Simulation summary

Q: What does PBEsol give for Sn3GeS4 in P2/c?
A: The formation enthalpy is -0.40 eV/atom.

Task: estimate the LAK result for V₂NbGa₂ in #127 (remark: doubtful: it includes the strain energy of another functional's geometry).
Answer: formation enthalpy -0.24 eV/atom

Task: estimate the SevenNet-l3i5 (machine-learned potential) result for La₂NBi in #129.
Answer: formation enthalpy -1.29 eV/atom

Task: estimate the r2SCAN result for RbTlIn₂Cl₄ in #10.
Answer: formation enthalpy -1.29 eV/atom

Task: estimate the PBEsol result for Sc₂NiAl₄Ge₂ in #139.
Answer: formation enthalpy -0.61 eV/atom

Q: What does RPA@r²SCAN give for Ta₈Re in #139?
A: The formation enthalpy is -0.10 eV/atom.

Q: What does r²SCAN+rVV10 give for CrAs₂Se₆ in #146?
A: The formation enthalpy is -0.15 eV/atom.

Q: What does PBEsol give for Co3Ga2Al in I4/mmm?
A: The formation enthalpy is -0.44 eV/atom.

Task: estimate the rSCAN result for Li₇Ag₂ in #162 (remark: doubtful: it includes the strain energy of another functional's geometry).
Answer: formation enthalpy -0.08 eV/atom

Task: estimate the PBEsol result for Co2AgCu3 in P4/mmm.
Answer: formation enthalpy 0.21 eV/atom

Q: What does TM give for IrAlO₄ in #59 (remark: doubtful: it includes the strain energy of another functional's geometry)?
A: The formation enthalpy is -1.76 eV/atom.

Q: What does MACE-MPA-0 (machine-learned potential) give for Ti₃Cu₇ in #12?
A: The formation enthalpy is 0.00 eV/atom.

Task: estimate the WC result for NbCo3Ni2 in P4/mmm (remark: doubtful: it includes the strain energy of another functional's geometry).
Answer: formation enthalpy 0.07 eV/atom

Task: estimate the HSE06 result for L21 Ni₂CuSn (remark: doubtful: it includes the strain energy of another functional's geometry).
Answer: formation enthalpy -0.19 eV/atom

Task: estimate the r²SCAN-L result for CaAg₆Sb₂ in #123.
Answer: formation enthalpy -0.17 eV/atom

Task: estimate the r2SCAN result for Cu4Hg2SnGeO8 in Amm2 (remark: doubtful: it includes the strain energy of another functional's geometry).
Answer: formation enthalpy -0.83 eV/atom

Q: What does vdW-DF-cx give for a 2D form of SnInBiTe₄ (remark: doubtful: it includes the strain energy of another functional's geometry)?
A: The formation enthalpy is -0.19 eV/atom.

Q: What does TPSS give for TaW₇ in #123?
A: The formation enthalpy is -0.05 eV/atom.

Q: What does LDA give for PtCo₂NiGe₄ in #6?
A: The formation enthalpy is -0.40 eV/atom.

Task: estimate the RPA@r²SCAN result for ZrS in #194 (remark: doubtful: it includes the strain energy of another functional's geometry).
Answer: formation enthalpy -1.82 eV/atom

Q: What does LDA give for CoMoAs₂ in #194?
A: The formation enthalpy is -0.29 eV/atom.

Task: estimate the optB88-vdW result for Sc3Hf2TaCo6 in Cmmm (remark: doubtful: it includes the strain energy of another functional's geometry).
Answer: formation enthalpy -0.41 eV/atom

Task: estimate the PBEsol result for CdMg₇S₆Se₂ in #156.
Answer: formation enthalpy -1.26 eV/atom

Q: What does SevenNet-0 (machine-learned potential) give for Hf₂RuGe in #11?
A: The formation enthalpy is -0.70 eV/atom.

Task: estimate the LDA result for VW₂ in #11 (remark: doubtful: it includes the strain energy of another functional's geometry).
Answer: formation enthalpy -0.04 eV/atom

Q: What does r2SCAN give for Fe10SnPb in C2/m?
A: The formation enthalpy is 0.14 eV/atom.

Q: What does PBEsol give for Sc₂Ag₂Cu₂InGa in #115?
A: The formation enthalpy is -0.33 eV/atom.

Q: What does PBEsol give for LaAuO3 in Pm-3m?
A: The formation enthalpy is -1.49 eV/atom.

Task: estimate the r2SCAN result for Y2ZnIn in Amm2.
Answer: formation enthalpy -0.49 eV/atom

Task: estimate the PBEsol result for TiCoNi₂Ge₂ in #99.
Answer: formation enthalpy -0.35 eV/atom

Task: estimate the r2SCAN result for Hf₂VSi₂ in #127.
Answer: formation enthalpy -0.77 eV/atom

Q: What does rVV10 give for XeC₂O₄F₂ in #12?
A: The formation enthalpy is -1.18 eV/atom.